aqueous deprotonation reaction [MnF(H2O)5]⁺ → [MnF(OH)(H2O)4] + H⁺ by r2SCAN-D4/SMD//B3LYP-D4 with 12 explicit outer waters (remark: the same calculation in ωB97M-V/SMD missed its lab check; the method's mean absolute error on like measurements is 2.6 log units) → dissociation constant (pKa, 25 °C) 7.3
GaN (wurtzite), Zn content 4.17% and Nb content 2.08% of cation sites, no applied stress, one SQS realization with cell contents Ga45Zn2NbN48 by LDA (remark: the same calculation in r2SCAN+rVV10 missed its lab check) → basal-plane high-frequency permittivity ε∞,11, 3 ∥ c 5.85, high-frequency dielectric constant parallel to the c axis 6.07
amorphous oxide of Ga and Zn in the atomic ratio 1:2, O atom (bonded to 2 Ga and 1 Zn; to 1 Ga and 2 Zn without the defect; 2.28 Å from the defect) at an O vacancy (charge +2; the missing O was bonded to 2 Ga and 2 Zn; nearest metals Ga at 2.1 Å, Zn at 2.4 Å, Zn at 2.8 Å, Ga at 3.0 Å and Zn at 3.4 Å) by r²SCAN (remark: such values missed their lab check; a learned potential made the glass; includes a lasting rearrangement of the glass; the sign means little, as η is near 1) → ¹⁷O quadrupolar coupling constant C_Q -5.10 MHz, asymmetry parameter of the nuclear quadrupole interaction 0.95
amorphous Ta2O5 with 4.7 OH per nm², reaction [C2H5O]* + MoCl5 → Cl* + [C2H5O]MoCl4 at a full inhibitor layer of ethanol (bound by EtOH + OH* → C2H5O* + H2O; 4.7 per nm²), 1.27 nm² cell, gas at 10 Pa by transition-state theory on optB88-vdW//r2SCAN+rVV10 (remark: not checked against measurements; in the adsorbed product the ligand only bridges to the surface; one patch of a glass that a learned potential made; the slab has a lower form; with estimated vibrations) → Arrhenius activation energy for desorption of the gaseous product at 400 °C 1.13 eV, log10 k in s⁻¹ for the product desorption step at 400 °C 9.9
monoclinic RhZn13 (space group C2/m), crystal structure from r²SCAN, lattice constants ordered c < b < a by LAK + Boltzmann transport with a constant mean free path (remark: the same calculation in r2SCAN missed its lab check; a component's sign depends on the scattering that is assumed) → ordinary ⟨RH⟩ (295 K, B → 0, orientation average) 0.997 ×10⁻¹⁰ m³/C
bare α-Al2O3 (0001) substrate, C atom (in C5H7O2; bonded to O and 2 C; one of 2 alike) of reacted acetylacetone (enol) (split into C5H7O2 (on Al) and H (on O)), adsorbate coverage of 0.73 per nm² by r2SCAN on r2SCAN+rVV10 geometries (remark: other products may be lower; less sure, as electrons probably drifted into a level that the hole pulls down) → Bader charge of C with the core hole (hole charge included) -0.36 e, change in adsorbate Bader electron population from the ground state to the core-hole state (overestimates electron transfer) 0.24
the gas-phase dissociative ionization e⁻ + Si(SiH3)F → SiF + SiH3⁺ + 2 e⁻ by ωB97M-V//ωB97X-D3(BJ) (remark: not checked against measurements) → minimum energy thermochemically required for the reaction at 0 K 10.42 eV
clean (100)-oriented TiN surface, surface Ti atom (bonded to 5 N, and to F of the adsorbate; 0.2 Å above the adsorbate-free surface's top heavy atom) beside the adsorbed product of the step MoF6 → MoF5* + F*, adsorbate coverage of 0.86 per nm² by PBEsol ΔSCF on r2SCAN+rVV10 geometries (remark: its lab check passed, but had no case like this; the program warned about the relaxation's electronic state; may be in another magnetic state; its calibration, in a metal, may not carry over; the product may have lower forms; may include a change of magnetic state) → Ti 2p3/2 BE (vs. EF, one-point calibration to experiment) 455.20 eV
an isolated pair of neutral Li and Ti atoms, lowest electronic state found, classical scattering by the repulsive part of the potential, by centre-of-mass energy by scalar-relativistic PBE0 (remark: not checked against measurements) → σMT(E = 100 eV) 1.60 Å², σMT(E = 300 eV) 0.750 Å², σMT(E = 1000 eV) 0.293 Å², σMT(E = 3000 eV) 0.103 Å²
cubic trinickel silicide (Ni3Si) (space group Pm-3m), bound F–vacancy pair, with the vacancy on the Si site,, F in 12-fold Ni coordination by r2SCAN+rVV10 on rescaled r2SCAN geometries (remark: not checked against measurements) → Eb of interstitial F to the vacancy (no ZPE, Eb > 0 for attraction) 3.03 eV
non-crystalline In–Ga–Zn oxide with [In]:[Ga]:[Zn] = 2:1:1, In atom (bonded to 6 O; 2.61 Å from the defect) at interstitial H (charge +1; as a hydroxyl; nearest metals Zn at 2.2 Å, Ga at 2.4 Å, Zn at 2.4 Å, In at 2.6 Å and In at 2.8 Å) by r²SCAN (remark: not checked against measurements; a learned potential made the glass; without the cell's charged background, about 0.2 eV higher per unit of positive charge; with the core hole its sign may differ) → In 1s binding energy shift in the initial-state approximation, relative to the In mean in the pristine film -0.20 eV, initial-state indium 1s core-electron binding energy minus that of the same atom without the defect 0.38 eV
reaction Ni(CH2CHCH)* → Ni* + CH2CHCH* on Al/Ni-terminated NiAl(110) precovered with 6.4 Al(CH3) per nm², periodic surface cell of 0.94 square nanometres by harmonic transition-state theory on optB88-vdW//rev-vdW-DF2 (remark: the same calculation in rev-vdW-DF2 missed its lab check on clean surfaces' barriers; the layer rearranges into a higher form than its reference, and a lower one may exist; an adsorbed state may be short-lived; the barrier may be far too high, as the path may not begin at the reactant's lowest pose; the saddle has no imaginary mode on a rigid slab; the barrier may be too low, as DFT didn't follow the whole path) → base-10 logarithm of the forward reaction rate constant in s⁻¹ at 200 °C 1.7, base-10 logarithm of the forward reaction rate constant in s⁻¹ at 300 °C 3.7, base-10 logarithm of the forward reaction rate constant in s⁻¹ at 400 °C 5.0, base-10 logarithm of the per-site reverse rate constant in s⁻¹ at 300 °C and unit coverages 1.8
organosilicate glass (SiCOH) with CH2 as a quarter of its bridges (modelled as Si32C16O48H32), one HF molecule, at one cell's bottleneck, in a ring of 9 Si, 1 C and 8 O atoms, centred 2.17 Å from the nearest atom of the undisturbed glass, closest contact H to O 1.57 Å by r2SCAN+rVV10 (remark: not checked against measurements; the glass is a bond-switching model) → overall permeation barrier along the optimal minimum-energy path (MEP) through the glass, referenced to the isolated gas species -0.04 eV, migration barrier from the lowest-energy site to the highest saddle point on the most favorable path through the glass 0.55 eV, permeation-barrier zero-point correction ΔE_ZPE 0.09 eV
the gas-phase dissociative ionization e⁻ + InH2(iPr) → InH(iPr)⁺ + H + 2 e⁻ by B2GP-PLYP-D3(BJ)//ωB97X-D3(BJ) (remark: not checked against measurements) → minimum energy thermochemically required for the reaction at 0 K 8.86 eV
gaseous Si(allyl)Cl3⁻, doublet, anion of: (allyl)trichlorosilane by ωB97X-D3(BJ) → smallest Cl-Si-allyl angle 88 degrees, largest Cl-Si-allyl angle 128 degrees
surface reaction C2H5(a) → CH3(a) + CH2(a) over Al-terminated TiAl(110) (γ phase) by harmonic transition-state theory on rev-vdW-DF2 (remark: this method missed its lab check on barriers) → base-10 logarithm of the forward reaction rate constant in s⁻¹ at 200 °C 0.8, base-10 logarithm of the forward reaction rate constant in s⁻¹ at 300 °C 2.8, base-10 logarithm of the forward reaction rate constant in s⁻¹ at 400 °C 4.3
3C-SiC (F-43m) with Sb on 6.25% of the Si sites (3.0×10²¹ cm⁻³), periodic array of neutral dopants, at the undoped r2SCAN lattice, no spin-orbit coupling by HSE06 on r2SCAN geometries (remark: this method missed its lab check) → EF − EV 3.098 eV, conduction-electron optical mass m_opt 0.397 m0, unscreened plasma energy ħω_p 3.24 eV
graphene with an adsorbed Ag_3 cluster, lowest-energy isomer identified, without surface reaction by PBEsol (remark: the same calculation in r2SCAN+rVV10 missed its lab check; a cluster changed between flat and heaped in this method) → per-atom dissociation energy of the supported cluster into isolated adatoms 1.15 eV, energy cost of splitting off one atom as an isolated adatom 1.34 eV, energy per atom above the bulk-metal reference 1.84 eV, per-atom atomization energy of the supported cluster, to free atoms and the bare surface 1.25 eV
Σ7 (321)[-111] symmetric tilt grain boundary in bcc Nb by r2SCAN + Landauer transport (remark: this method missed its lab check) → specific resistance (resistance × area) 0.631 fΩ m², average electron reflection coefficient 54.2 %, G/A (Landauer) 0.8601 ×10¹⁵ S/m²
single molybdenum atom substituted into the copper lattice 1.2 Å beneath the (110) face by rev-vdW-DF2 (remark: this method missed its lab check on pure metals) → substitutional energy of Mo at the Cu site (μ_Mo and μ_Cu from the pure solids) 1.78 eV, solute segregation energy (zero at the corresponding site 3.7 Å deep, negative where this site is more stable) 0.05 eV
Si3Ge (space group P-4m2) in which In replaces 6.25% of the Ge atoms (7.5×10²⁰ cm⁻³), ordered alloy, periodically repeated neutral dopants, lattice constants fixed at the undoped r2SCAN values, no SOC by HSE06 on r2SCAN geometries (remark: not checked against measurements) → doping-induced shift of the lowest sublevel of the split valence band edge -0.854 eV, spectral weight of the lowest sublevel of the split valence band edge 8 %, doping-induced shift of the second-lowest sublevel of the split valence band edge 0.201 eV, spectral weight carried by the second-lowest component of the split valence band maximum 90 %
gaseous ScCl3(OH2)⁺, doublet, cation of: aquatrichloroscandium by ωB97X-D3(BJ) → shortest centre–ligand Sc–Cl bond distance 2.216 angstrom, maximum Sc–Cl distance (central atom to ligand) 2.365 angstrom, scandium–oxygen distance 2.136 angstrom, minimum Cl-Sc-Cl angle 68 °, max. bond angle Cl-Sc-Cl 126 °, smallest chlorine–scandium–oxygen angle 105 °
wurtzite ZnO with Li on 16.7% of the cation sites and Al on 16.7% of the cation sites, stress-free, one quasi-random Zn32Li8Al8O48 cell, single domain by LDA (remark: the same calculation in r2SCAN+rVV10 missed its lab check) → d33 13.3 pm/V, d31 -6.2 pm/V, d15 -12.6 pm/V, thin-film piezoelectric coefficient d33,f along c, substrate-clamped 7.15 pm/V
bixbyite indium(III) oxide (space group Ia-3), copper at the indium position (Cu_In), charge 0, spin 1, on the In site with 6 O at a mean 2.18 Å, about S6 symmetry, nucleus: In with 6 O at 2.13 to 2.22 Å, 3.3 Å from the atom with the most spin, mean of 6 alike by PBEsol on HSE06 geometries (remark: the isotropic part lacks core polarization) → indium-115 isotropic HFC constant -29.6 MHz, anisotropic ¹¹⁵In hyperfine interaction constant b (A∥ = a + 2b) 0.39 MHz